Calculated properties

Within HSE06 on r²SCAN geometries, an O atom (bonded to 2 Ga and 1 Zn; 3.75 Å from the defect) at interstitial H (charge -1; as a hydroxyl; nearest metals Ga at 2.3 Å, Ga at 2.5 Å, In at 2.7 Å, In at 2.9 Å and Ga at 2.9 Å) in amorphous InGaZnO4 (cooled at 3 K/ps) (remark: such values missed their lab check; a learned potential made the glass; it may ionize in a larger cell; metals trap two of the electrons, and in HSE06 such forms are almost never as stable as charge +1; includes a lasting rearrangement of the glass) is found to have a quadrupole coupling C_Q of ¹⁷O of 4.92 MHz.
Within rev-vdW-DF2//r²SCAN+rVV10, the reaction O-H* + MoCp2H2 → O-MoH(C5H5)2* + H2 (MoCp2H2 = bis(cyclopentadienyl)dihydridomolybdenum) on amorphous Al2O3 with 7.2 OH per nm² (1.11 nm² cell) (remark: r2SCAN+rVV10 missed its lab check on barriers; one patch of a glass that a learned potential made; the slab has a lower form) is found to have an activation barrier (from the adsorbed state) of 2.43 eV and a transition-state energy (relative to the separated reactants) of 1.43 eV.
The reaction Si3H8(g) → Si2H5* + SiH3* (dissociative adsorption) at the two atoms of the upper terrace's last dimer (bare Si and bare Si) on otherwise H-terminated Si(001)-(2×1) with rebonded SB steps (surface supercell of 4.73 nm²) was studied in HSE06-D3(BJ)//r²SCAN+rVV10 with a CCSD(T) cluster correction (remark: r2SCAN+rVV10 missed its lab check on barriers), where its transition-state energy (relative to the separated reactants) equals 0.25 eV and its reverse barrier equals 2.93 eV.
H2 adsorbed on amorphous Si3N4 with 4.3 NH2 and 4.3 NH per nm², carrying the product of Mo(C6H6)2 → Mo(C6H6)* + C6H6 (1.16 nm² cell) was studied in rev-vdW-DF2//r²SCAN+rVV10 (remark: not checked against measurements; includes a rearrangement of the surface; one patch of a glass that a learned potential made; the adsorbed molecule has a nearly broken bond; the precursor's own reaction is doubtful; the slab has a lower form), where its molecular adsorption energy (negative if bound) equals -0.08 eV.